Simulation summary

the magnesium hafnium sulfide MgHf2S4 (C2/m) was studied in HSE12s, where its computed band gap equals 0.00 eV.
A neutral indium vacancy defect in InAl3P3As (Cm) (48 atoms per supercell, pure elements as reference) was studied in OFR2 (remark: doubtful: it includes the strain energy of another functional's geometry), where its formation energy equals 4.40 eV.
Within HSE06, a neutral selenium vacancy defect in GeSeTe (C2) (36-atom host supercell) is found to have a computed widest gap near the Fermi level of 1.155 eV and a computed gap between filled and empty levels of 1.155 eV.
Within r²SCAN, intermetallic MnPt4Ni5(101) (P4/m) (9.2 Å slab) is found to have a surface energy of 2.26 J/m2.
Within r²SCAN+SOC, intermetallic YPd3Au4(100) (Immm) (9.9 Å slab) (remark: doubtful: it includes the strain energy of another functional's geometry) is found to have a surface energy of 1.38 J/m2.
Within r²SCAN, the (100) face of rubidium sodium tantalum selenide RbNa2TaSe4 (I-42m) (7.5 Å slab) is found to have a surface energy of 0.20 J/m2.
Hf3Si (I-4) was studied in r²SCAN, where its lattice constant a equals 10.86 Å, its lattice constant c equals 5.380 Å, its density equals 11.79 g/cm³, its mean distance to the nearest neighbour equals 2.727 Å and its shortest distance between two atoms equals 2.712 Å.
Within PBEsol, intermetallic MgFe2 (P63/mmc) is found to have a transverse speed of sound in a polycrystal of 3.580 km/s and an elastic Debye temperature of 492.6 K.
Tin on the aluminum site (4-fold site) in intermetallic Sr3Pd2Al9 (Immm) (5.56% Sn doping) was studied in LDA, where its density of states within about 0.4 eV of the Fermi level equals 0.408 states/eV per atom.
Within HSE06, the (001) surface of Sc2ZnN (Cmcm) (6.6 Å film) is found to have a density of states within about 0.2 eV of the Fermi level of 0.631 states/eV per atom.
Ca4BiTe2I(100) (I4/mmm) (12.7 Å slab) was studied in HSE06, where its ionization energy equals 4.45 eV.
A 2D sheet of palladium vanadium sulfide Pd3V2S8 (P-3m1) (number of layers: 2) was studied in r²SCAN+D3(BJ)-ATM, where its electron affinity equals 5.40 eV.
Copper on the silver site in AgSe2O5 (P-1) (substitution level 1/4) was studied in HISS, where its computed gap between filled and empty levels equals 2.292 eV, its net spin moment of the cell equals 0.000 μB and its largest spin moment on one atom equals 0.779 μB.
Within LDA, moganite (SiO2) is found to have a computed widest gap near the Fermi level of 5.819 eV and a computed gap between filled and empty levels of 5.819 eV. In experiments on SiO2 (hexagonal, P3121), the band gap is 8.9 eV (direct).
intermetallic Ti3FeRh2 (P4/mmm) was studied in r²SCAN+rVV10, where its density of states within about 0.2 eV of the Fermi level equals 0.806 states/eV per atom.
Within PBEsol, intermetallic Cr4Fe (C2/m) is found to have a shortest distance between two atoms of 2.406 Å.
Within r²SCAN, titanium on the indium site in yttrium indium oxide YInO3 (P63cm) (substitution level 1/6) is found to have a lattice constant a of 6.265 Å, a lattice constant c of 12.24 Å, a mean distance from the doped site to its 5 nearest neighbours of 1.924 Å and a change in volume per atom of -0.971 %.
Within PBEsol, CaNi4Sb2 (I4/mcm) is found to have a density of states within about 0.4 eV of the Fermi level of 0.609 states/eV per atom, a shear modulus (Hill average) of 34.89 GPa, a Young's modulus (Hill average) of 95.95 GPa, an elastic constant C11 of 172.6 GPa, an elastic constant C12 of 89.35 GPa and an elastic constant C13 of 100.4 GPa.
Zinc on the aluminum site in cadmium aluminum telluride CdAl2Te4 (P-42m) (substitution level 1/8) was studied in rev-vdW-DF2 (remark: doubtful: it includes the strain energy of another functional's geometry), where its substitution energy equals 0.85 eV.
The (10-11) face of calcium platinum boride CaPt6B2 (P6/mmm) (7.2 Å slab) was studied in PET-OMat-S (machine-learned potential), where its surface energy equals 1.50 J/m2.
Within r²SCAN, In3AlGa2As3Sb3 (P31m) is found to have a density of 5.298 g/cm³, a mean distance to the nearest neighbour of 2.559 Å, a lattice constant a of 7.483 Å, a lattice constant c of 7.116 Å, a mean distance from Ga to its 4 nearest neighbours of 2.605 Å and a mean distance from Al to its 4 nearest neighbours of 2.616 Å.
A neutral oxygen vacancy defect (next to 2 Ge) in Sr2CoGe2O7 (P-421m) (48 atoms per supercell, pure elements as reference) was studied in r²SCAN+rVV10 (remark: doubtful: it includes the strain energy of another functional's geometry), where its formation energy equals 3.89 eV.
Within SevenNet-0 (machine-learned potential), a neutral cobalt antisite on the gallium site in cobalt gallium germanide Co3Ga3Ge (R-3m) (28 atoms per supercell, pure elements as reference) is found to have a formation energy of 0.58 eV.
the plutonium osmium boride PuOsB2 (Pnma) was studied in HSE06, where its density of states within about 0.4 eV of the Fermi level equals 0.196 states/eV per atom, its spin polarisation near the Fermi level equals 28.73 % and its largest spin moment on one atom equals 4.150 μB.